{"compound": "GeH4 adsorbed on Ru(0001), with a quarter layer of O in hcp hollows (2×2)", "system": "coverage 0.99 per nm², reacted: split into GeH3 (on Ru) and H (on Ru), 1 Ge-H bond opened", "method": "RPBE", "shortest bond from adsorbate Ge to surface Ru [Å]": 2.54}
{"compound": "diamond-cubic Ge", "space_group": "Fd-3m", "system": "H on Ge's site, charge -3, H relaxed off the site, like an interstitial beside a vacancy, no free-carrier scattering, 1e20 defects/cm³", "method": "HSE06 (partly with r2SCAN force constants) + T-matrix and Boltzmann transport", "remark": "the same calculation in r2SCAN missed its lab check on dopants that give free carriers; rough, as its electronic state depends on the k-points; rough, as an atom is too loosely held to be harmonic", "lattice thermal conductivity at 300 K (with only the defect's mass change) [W/(m K)]": 55.2, "lattice thermal conductivity at 300 K (with only the defect's force-constant change) [W/(m K)]": 23.4}
{"compound": "CH₃NHCH* → CH₃NHC* + H* on Mo(110)", "method": "harmonic transition-state theory on rev-vdW-DF2", "remark": "this method missed its lab check on barriers", "log10 of the forward rate constant in s⁻¹ (200 °C)": 10.5, "log10 of the forward rate constant in s⁻¹ (300 °C)": 11.0, "log10 of the forward rate constant in s⁻¹ (400 °C)": 11.3, "log10 of the backward rate constant in s⁻¹ (300 °C, per site at unit coverages)": 5.3}
{"compound": "HfO₂:Al (Pca2₁, 6.25% cation-site substitution, 1.56% of O sites vacant for charge balance)", "system": "(001) film at +2% biaxial strain, one quasi-random Hf30Al2O63 cell, uniform polarization reversal through the tetragonal structure", "method": "r2SCAN+rVV10", "remark": "not checked against measurements; the path passes a structure below both polar states; the tetragonal structure is no minimum here, so the path may pass by others", "switching barrier [meV per formula unit]": 34.7}
{"compound": "amorphous In-Ga oxide (In:Ga = 1:5)", "system": "O atom (bonded to 3 Ga at 1.85 to 1.87 Å), defect-free, quenched sample 2", "method": "LAK on r2SCAN geometries", "remark": "such values missed their lab check; a learned potential made the glass", "quadrupole coupling C_Q of ¹⁷O [MHz]": 4.66}
{"compound": "a single Cu adatom on Co(0001) with Sb in a quarter of its top layer", "method": "RPBE", "remark": "not checked against measurements; the added element's arrangement is assumed", "hopping diffusion barrier in the easiest direction [eV]": 0.301, "barrier for exchange with a surface atom [eV]": 0.793}
{"compound": "Rh", "space_group": "Fm-3m", "system": "step along [011] on the (100) surface, unreconstructed, one layer high, from the vicinal (7 -1 1) surface with terraces 9.3 Å wide, for the Rh atom with 7 neighbours within 3.20 Å", "method": "DFT-PBEsol", "outward displacement from the bulk site (normal to the vicinal surface) [Å]": -0.14, "mean change in its bond lengths from the bulk [%]": -1.9, "centre of its occupied d states (relative to the Fermi level) [eV]": -2.30}
{"compound": "Al-terminated D022 Al3Ti(101) with a flat, clean surface", "system": "cut with its top layer 0.87 Å above the next (Al) layer, termination variant 1, primitive surface cell", "method": "r2SCAN + Boltzmann transport", "remark": "this method missed its lab check on pure metals", "diffuseness 1 - p of electron scattering (share of drift momentum lost, 0 if specular)": 0.360, "added resistivity times thickness per surface of a thick film (averaged over current directions) [μΩ cm nm]": 10.89, "added resistivity times thickness per surface of a thick film (current along [010]) [μΩ cm nm]": 10.31, "added resistivity times thickness per surface of a thick film (current along [10-1]) [μΩ cm nm]": 11.45, "diffuseness 1 - p of electron scattering (share of drift momentum lost, 0 if specular) (before relaxation)": 0.393, "added resistivity times thickness per surface of a thick film (if it were fully diffuse) [μΩ cm nm]": 30.28}
{"compound": "hexagonal tantalum diboride", "method": "rev-vdW-DF2", "remark": "not checked against measurements", "harmonic free energy of formation at 200 °C [eV/atom]": -0.656, "harmonic free energy of formation at 300 °C [eV/atom]": -0.655, "harmonic free energy of formation at 400 °C [eV/atom]": -0.655}
{"compound": "gaseous GaH2(OSiMe3)", "system": "name: dihydrido(trimethylsiloxo)gallium", "method": "binary-encounter-Bethe (BEB) theory on Hartree-Fock orbitals with an ωB97M-V threshold", "remark": "not checked against measurements", "total electron-impact ionization cross section at 70 eV [Å²]": 16.9, "total electron-impact ionization cross section at 100 eV [Å²]": 16.5, "total electron-impact ionization cross section at 200 eV [Å²]": 13.2, "total electron-impact ionization cross section at 500 eV [Å²]": 7.90, "total electron-impact ionization cross section at 1000 eV [Å²]": 4.87}
{"compound": "polar orthorhombic (Pca21) ZrO2", "system": "clamped to the polar phase's (001) plane at +2% biaxial strain, in its own lowest orientation", "method": "DFT-PBEsol", "remark": "not checked against measurements", "shortest edge of the pseudocubic cell [Å]": 4.987, "middle edge of the pseudocubic cell [Å]": 5.152, "longest edge of the pseudocubic cell [Å]": 5.362}
{"compound": "isolated Ir adatom on Ir(111) with 0.25 ML of Ag substituted into the surface layer", "method": "transition-state theory on PBEsol with r2SCAN+rVV10's prefactor", "remark": "not checked against measurements; the added element's arrangement is assumed", "rate per path of hopping in the easiest direction (25 °C) [s⁻¹]": 8.9e-18, "rate per path of hopping in the easiest direction (100 °C) [s⁻¹]": 7.7e-12, "rate per path of hopping in the easiest direction (250 °C) [s⁻¹]": 4.5e-05, "rate per path of hopping in the easiest direction (400 °C) [s⁻¹]": 0.25}
{"compound": "hafnon (hafnium silicate)", "system": "Hf vacancy, charge -2", "method": "DFT (r2SCAN)", "remark": "such values missed their lab check, which had only other elements; the frozen core may make Hf's shifts 10 to 20% too large", "initial-state Hf 4f binding-energy shift from the perfect crystal (one atom 3.5 Å from the defect's centre) [eV]": -1.15, "initial-state Hf 4f binding-energy shift from the perfect crystal (one atom 3.6 Å from the defect's centre, the 3rd highest in value of 3 sorts there) [eV]": -1.15, "initial-state Hf 4f binding-energy shift from the perfect crystal (one atom 3.6 Å from the defect's centre, the 2nd highest in value of 3 sorts there) [eV]": -0.79, "initial-state Hf 4f binding-energy shift from the perfect crystal (one atom 3.6 Å from the defect's centre, the highest in value of 3 sorts there) [eV]": -0.46}
{"compound": "(2×1)-reconstructed Si(100) surface with each dimer atom capped by a single F", "system": "etch step (*Si)2(*SiF)SiF + HF(g) → (*Si)2SiF2 + *SiHF (HF breaking the Si-Si dimer bond; biaxially strained by +2%), 1.23 nm² cell", "method": "HSE06-D3(BJ)//r2SCAN+rVV10 with a ωB97M-V cluster correction", "remark": "not checked against measurements", "adsorption energy before reaction (negative if bound) [eV]": -0.26, "reaction energy (from the separated reactants to the product) [eV]": -1.74}
{"compound": "decomposition of adsorbed CF₃C(O)₂CHC(O)CF(O)O to adsorbed CF₃C(O)₂CHCO and adsorbed OCFO on the Cu(111) surface", "method": "rev-vdW-DF2", "remark": "this method missed its lab check", "activation barrier from the adsorbed reactant [eV]": 0.54}
{"compound": "otherwise H-covered 4H-SiC(0001)", "system": "reaction NH2* → NH* + H* (decomposition of an adsorbed fragment; the group's H moves to a surface Si atom that is two bonds from its site) at two neighbouring top atoms (Si-NH2 and bare Si), 0.98 nm² cell", "method": "transition-state theory on HSE06-D3(BJ)//r2SCAN+rVV10", "remark": "r2SCAN+rVV10 missed its lab check on barriers", "log10 of the rate constant of crossing the barrier in s⁻¹ (1100 °C)": 6.5, "log10 of the rate constant of crossing the barrier in s⁻¹ (1350 °C)": 7.4, "log10 of the rate constant of crossing the barrier in s⁻¹ (1600 °C)": 8.2}
{"compound": "the Σ43 (335)[1-10] symmetric tilt grain boundary in rock-salt TaC", "method": "DFT (r2SCAN)", "remark": "not checked against measurements", "work of separation [J/m²]": 4.81}
{"compound": "gaseous CH3CH2CHCH2", "system": "10 Pa in 100 Pa of N2", "method": "unimolecular rate theory on r2SCAN-D4//PBE0-D3(BJ)", "remark": "the same calculation in ωB97M-V missed its lab check on main-group rates; faster routes may be missing", "log10 of an upper bound on the total one-step unimolecular decomposition rate in s⁻¹ (100 °C)": -19.6, "log10 of an upper bound on the total one-step unimolecular decomposition rate in s⁻¹ (200 °C)": -11.6, "log10 of an upper bound on the total one-step unimolecular decomposition rate in s⁻¹ (300 °C)": -6.4, "log10 of an upper bound on the total one-step unimolecular decomposition rate in s⁻¹ (400 °C)": -2.8, "temperature at which an upper bound on the total one-step unimolecular decomposition rate reaches 0.01 s⁻¹ [°C]": 430}
{"compound": "a-Ga-Zn-O (cation ratio Ga:Zn = 1:5)", "system": "O atom (bonded to 1 Ga and 3 Zn at 1.88 to 2.11 Å), defect-free, quenched sample 2", "method": "HSE06 on r2SCAN geometries", "remark": "such values missed their lab check; a learned potential made the glass", "quadrupole coupling C_Q of ¹⁷O [MHz]": 2.43}
{"compound": "α-antimony telluride", "system": "Si at the Te position, on the 3a site with 6 Sb neighbours at a mean 3.17 Å", "method": "HSE06 + a hydrogenic model with r2SCAN's band mass", "remark": "an unsure finite-size correction; spin-orbit coupling matters here, and is left out; this method missed its lab check", "transition level above valence band (0/-1) [eV]": 0.00, "transition level below conduction band (0/-1) [eV]": 0.43, "transition level above valence band (-1/-2) [eV]": 0.00, "transition level below conduction band (-1/-2) [eV]": 0.43}
{"compound": "C (carbon)", "space_group": "Fd3̄m, #227", "system": "substitutional Sc, charge +1", "method": "hybrid DFT (HSE06)", "remark": "rough, as its electronic state depends on the k-points", "distance from Sc to C (the 2 nearest C) [Å]": 1.82, "stretching force constant between Sc and C (the 2 nearest C) [eV/Å²]": 26.3, "distance from Sc to C (the 3rd to 4th nearest C) [Å]": 1.99, "stretching force constant between Sc and C (the 3rd to 4th nearest C) [eV/Å²]": 20.1}
{"compound": "gas-phase reaction SiMe3I → SiMe2I + Me", "method": "CCSD(T)//PBE0-D3(BJ)", "bond dissociation enthalpy at 298 K [kJ/mol]": 378.8}
{"compound": "the gas-phase dissociative electron attachment e⁻ + 1-C6H12 → CH3CH2CH2CHCHCH2 + H⁻", "system": "parent molecule: 1-hexene", "method": "PBE0-D3(BJ)//ωB97X-D3(BJ)", "remark": "not checked against measurements", "thermochemical threshold energy at 0 K [eV]": 2.78}
{"compound": "LiF in its bulk form", "space_group": "Fm-3m", "system": "etch reaction LiF(s) + HBr(g) → LiBr(g) + HF(g)", "method": "ωB97M-V//r2SCAN+rVV10", "remark": "only r2SCAN+rVV10 has a lab check's verdict", "overall reaction energy per atom removed [eV]": 2.43}